Simulation summary

With DFT-r2SCAN, we obtain for the (110) FeCoNi3 surface in I4mm, tetragonal (6.9 Å film) a surface energy of 2.49 J m⁻².

With DFT-PBEsol, we obtain for the (100) GaAlAsSb surface in Pmm2, orthorhombic (10.5 Å film) a surface energy of 0.65 J m⁻².